formula, system, method, remark, change in s-orbital occupation in the atomic sphere relative to the same atom in the defect-free structure
amorphous In-Ga-Zn oxide (In:Ga:Zn = 5:1:3), "In atom (with a share of the trapped electrons; neighbours O at 2.20, 2.22, 2.23 and 2.25 Å; nearest metal In at 2.91 Å; 1.82 Å from the defect) at an O vacancy with one H 2.5 Å away (charge -1; as H on metal; the missing O was bonded to 2 In, 1 Ga and 1 Zn; the metals nearest to the vacant site are In at 1.8 Å, In at 1.9 Å, In at 2.7 Å, In at 3.3 Å and Ga at 3.6 Å)", r²SCAN, "a learned potential made the glass; it may ionize in a larger cell; metals trap two of the electrons, and in HSE06 such forms are almost never as stable as charge +1", 0.11
amorphous In-Ga-Zn oxide (In:Ga:Zn = 5:1:6), "In atom (with a share of the trapped electrons; neighbours O at 2.12, 2.24, 2.33 and 2.45 Å; nearest metal In at 2.99 Å; 2.13 Å from the defect) at an O vacancy holding one H (charge -1; as H on metal; the missing O was bonded to 4 In; nearest metals In at 1.5 Å, In at 2.1 Å, In at 2.2 Å, In at 2.5 Å and Zn at 3.7 Å)", r²SCAN, "a learned potential made the glass; it may ionize in a larger cell; metals trap two of the electrons, and in HSE06 such forms are almost never as stable as charge +1", 0.19
"amorphous mixed oxide of indium, gallium and zinc in the atomic proportions 3:2:1", "In atom (with a share of the trapped electrons; neighbours O at 2.15, 2.25, 2.37 and 2.55 Å; nearest metal In at 3.16 Å; 2.63 Å from the defect) at interstitial H (charge -1; as a hydroxyl; nearest metals In at 2.6 Å, Ga at 2.6 Å, In at 2.6 Å, In at 2.6 Å and Ga at 2.9 Å)", r²SCAN, "a learned potential made the glass; it may ionize in a larger cell; metals trap two of the electrons, and in HSE06 such forms are almost never as stable as charge +1", 0.21
In-Zn-O in the amorphous phase (In:Zn at. ratio 1:1), "In atom (with a share of the trapped electrons; neighbours O at 2.08, 2.11, 2.45 and 2.55 Å; nearest metal Zn at 2.55 Å; 1.84 Å from the defect) at an O vacancy (charge 0; the missing O was bonded to 1 In and 2 Zn; nearest metals Zn at 1.7 Å, In at 1.8 Å, Zn at 2.3 Å, Zn at 3.4 Å and Zn at 3.5 Å)", r²SCAN, a learned potential made the glass; the structure isn't a minimum in HSE06, 0.15
In-Ga-O in the amorphous phase (In:Ga at. ratio 1:5), "In atom (with a share of the trapped electrons; neighbours O at 2.12, 2.14, 2.17 and 2.29 Å; nearest metal Ga at 2.66 Å; 1.8 Å from the defect) at an O vacancy (charge 0; the missing O was bonded to 1 In and 2 Ga; nearest metals Ga at 1.5 Å, In at 1.8 Å, Ga at 2.3 Å, Ga at 3.2 Å and Ga at 3.4 Å)", r²SCAN, a learned potential made the glass, 0.10
amorphous In-Ga-Zn oxide (In:Ga:Zn = 2:3:1), "Ga atom (with a share of the trapped electrons; neighbours O at 1.88, 1.90 and 1.91 Å; nearest metal Ga at 2.38 Å; 2.33 Å from the defect) at interstitial H (charge -1; as a hydroxyl; nearest metals Ga at 2.1 Å, Ga at 2.3 Å, In at 2.4 Å, Zn at 2.7 Å and Zn at 3.2 Å)", r²SCAN, "a learned potential made the glass; the structure isn't a minimum in HSE06; metals trap two of the electrons, and in HSE06 such forms are almost never as stable as charge +1", 0.12